| Compound | Symmetry | Functional | Remark | Mixing energy relative to Fr2AsOF5 and Fr2AsOCl5 in the I4mm structure [meV/atom] |
|---|---|---|---|---|
| Fr2AsOCl4F | I4mm | HSE06 | doubtful: it includes the strain energy of another functional's geometry | 3.401 |
| Fr2AsOClF4 | No. 107 | r2SCAN | doubtful: the cell and its end members may not have kept one structure | 29.95 |